Simulation summary

| compound | system | functional | remark | result |
|---|---|---|---|---|
| otherwise H-covered Si(001)-2×1 with rebonded SB steps | reaction SiH3CH3(g) → SiH3* + CH3* (dissociative adsorption) at the two atoms of the upper terrace's last dimer (bare Si and bare Si), 4.73 nm² cell | transition-state theory on HSE06-D3(BJ)//r²SCAN+rVV10 with a CCSD(T) cluster correction | r2SCAN+rVV10 missed its lab check on barriers; a bare dimer is flat rather than buckled in some state | log10 of the rate in s⁻¹ per unoccupied site for gas-phase reactant at 1 Torr crossing the barrier at 400 °C -7.6; log10 of the rate in s⁻¹ per unoccupied site for gas-phase reactant at 1 Torr crossing the barrier at 600 °C -5.4; log10 of the rate in s⁻¹ per unoccupied site for gas-phase reactant at 1 Torr crossing the barrier at 800 °C -4.0; log10 of the rate in s⁻¹ per unoccupied site for gas-phase reactant at 1 Torr crossing the barrier at 1000 °C -3.0; log₁₀ of the first-order rate constant for reaction from the adsorbed state, in s⁻¹, at 400 °C 1.8 |
| otherwise H-terminated Ge(110) | reaction Si2Cl6(g) → Si2Cl5* + Cl* (dissociative adsorption) at two bonded surface atoms (bare Ge and bare Ge), lateral cell area of 1.36 nm² | transition-state theory on RPBE//r²SCAN+rVV10 | r2SCAN+rVV10 missed its lab check on barriers | log10 of the rate in s⁻¹ per unoccupied site for gas-phase reactant at 1 Torr crossing the barrier at 300 °C -9.8; log10 of the rate in s⁻¹ per unoccupied site for gas-phase reactant at 1 Torr crossing the barrier at 400 °C -8.3; log10 of the rate in s⁻¹ per unoccupied site for gas-phase reactant at 1 Torr crossing the barrier at 500 °C -7.2 |
| SiO2(101) (α-cristobalite, 4.9 single silanols/nm²) | reaction B-O-H* + ZrCl4 → B-O-ZrCl3* + HCl (next cycle's ligand exchange; following O-H* + BCl3 → O-BCl2* + HCl and then O-BCl2* + H2O → O-BCl(OH)* + HCl and then O-BCl(OH)* + H2O → O-B(OH)2* + HCl; the grafted B is bonded to one O of the surface), lateral cell size 1.63 nm² | transition-state theory on r²SCAN+rVV10 | this method missed its lab check on barriers; the products lie above the transition state | log10 of the gas-surface reaction rate per available site (s⁻¹) at a reactant partial pressure of 1 Torr and 400 °C 4.0; log10 of the first-order rate constant in s⁻¹ for barrier crossing from the adsorbed state at 100 °C 4.4; log10 of the first-order rate constant in s⁻¹ for barrier crossing from the adsorbed state at 200 °C 6.1; log10 of the first-order rate constant in s⁻¹ for barrier crossing from the adsorbed state at 300 °C 7.2; log10 of the first-order rate constant in s⁻¹ for barrier crossing from the adsorbed state at 400 °C 8.0 |
| β-Si3N4(0001) with 6.0 NH2 and 6.0 NH per nm² | reaction N-Zr(C5H5)(NMe2)2* + N2H4 → N-Zr(C5H5)(NMe2)(NHNH2)* + HNMe2 (co-reactant's ligand exchange; following N-H* + ZrCp(NMe2)3 → N-Zr(C5H5)(NMe2)2* + HNMe2; the grafted Zr is bonded to one NH of the surface), 1.50 nm² cell | transition-state theory on HSE06-D3(BJ)//r²SCAN+rVV10 with a ωB97M-V cluster correction | r2SCAN+rVV10 missed its lab check on barriers | log10 of the gas-surface reaction rate per available site (s⁻¹) at a reactant partial pressure of 1 Torr and 100 °C -3.8; log10 of the gas-surface reaction rate per available site (s⁻¹) at a reactant partial pressure of 1 Torr and 200 °C -2.7; log10 of the gas-surface reaction rate per available site (s⁻¹) at a reactant partial pressure of 1 Torr and 300 °C -1.9; log10 of the gas-surface reaction rate per available site (s⁻¹) at a reactant partial pressure of 1 Torr and 400 °C -1.3; log10 of the first-order rate constant in s⁻¹ for barrier crossing from the adsorbed state at 100 °C 0.8; log10 of the first-order rate constant in s⁻¹ for barrier crossing from the adsorbed state at 200 °C 3.1 |
| (100) surface of Si0.5Ge0.5 whose dimers each carry OH on silicon and H on germanium, on alternate sides of the row | etch step (*Ge)2(*GeH)Si(OH) + HF(g) → (*Ge)(*GeH)SiF(OH) + *GeH (HF breaking the Si-Ge back bond), reacting Si: initial d(Si-O) = 1.66 Å, d(Si-Ge) = 2.38, 2.39, 2.46 Å, 2.38 Å bond broken, 1.22 nm² supercell | transition-state theory on HSE06-D3(BJ)//r²SCAN+rVV10 | r2SCAN+rVV10 missed its lab check on barriers; one random arrangement of the alloy | log10 of the forward rate per vacant site (s⁻¹) from the gas at a reactant partial pressure of 1 Torr and 25 °C -17.7; log10 of the forward rate per vacant site (s⁻¹) from the gas at a reactant partial pressure of 1 Torr and 250 °C -9.0; log10 of the forward rate per vacant site (s⁻¹) from the gas at a reactant partial pressure of 1 Torr and 600 °C -4.2; base-10 logarithm of the first-order rate constant in s⁻¹ for reaction of the adsorbed reactant at 25 °C -17.3; base-10 logarithm of the first-order rate constant in s⁻¹ for reaction of the adsorbed reactant at 250 °C -4.3; base-10 logarithm of the first-order rate constant in s⁻¹ for reaction of the adsorbed reactant at 600 °C 2.6 |